TASK gives a Ga dangling bond with three N back-bonds plus an added Br atom near the interface between SiO2 and the polar faces of GaN (interface 1 (SiO2 on Ga-polar GaN(0001)), 0.7 Å into the GaN) (remark: one site in one model; one charge is only metastable; a lower structure may be missing; the passivant also bonds to other atoms; the passivant doesn't stay bonded at the defect; the defect moves or rebonds away from this site; the same calculation in HSE06 missed its lab check) a (+2/0) charge transition level above the VBM of GaN of -0.19 eV.